Simulation summary

[SevenNet-0 (machine-learned potential)] YRuBi in No. 216: formation enthalpy = -0.45 eV per atom